First-principles data

FLuO (R-3m, rhombohedral), (0001) face | DFT (r2SCAN) | ionization potential 7.00 eV
ZnBeSe2 (Pna21), (010) surface | DFT (r2SCAN) | ionization potential 6.11 eV
HInO₂ (Pmn2₁, orthorhombic), (010) face | DFT (r2SCAN) | ionization potential 5.52 eV
K₂O₂Zn (Ibam, orthorhombic), (010) face | r2SCAN+rVV10 | ionization potential 2.75 eV
As₂Se₄Si (P4₂/m, tetragonal), (100) face | r2SCAN+rVV10 | ionization potential 5.09 eV
La₂O₆RuTi (P2₁/c, monoclinic), (11-2) face | DFT (r2SCAN) | ionization potential 3.99 eV
α-LiFeO2-type InLiO₂, (100) face | DFT (r2SCAN) | ionization potential 5.63 eV
KScTe₂ (R-3m, rhombohedral), (10-14) face | r2SCAN+rVV10 | ionization potential 4.61 eV
As₂BeGaLi (P-4m2, tetragonal), (112) face | DFT (r2SCAN) | ionization potential 4.36 eV
O₁₄Sr₉Tl₁₀ (C2/m, monoclinic), (20-1) face | DFT (r2SCAN) | ionization potential 5.29 eV
Cr₂Mo₃O₁₂ (Pbcn, orthorhombic), (100) face | DFT (r2SCAN) | ionization potential 7.43 eV
Nb₄O₅ (P4₂/nmc, tetragonal), (201) face | DFT (r2SCAN) | ionization potential 3.91 eV